{"compound": "bare α-Al2O3(0001)", "system": "surface Al atom (bonded to 3 O, and to Ru of the adsorbate; 0.5 Å above the adsorbate-free surface's top heavy atom) beside intact adsorbed RuCp2, coverage 0.73 per nm²", "method": "PBEsol ΔSCF on r2SCAN+rVV10 geometries", "remark": "its lab check passed, but had no case like this", "core-level Al 2p3/2 binding-energy shift (relative to the substrate's own line) [eV]": -0.32}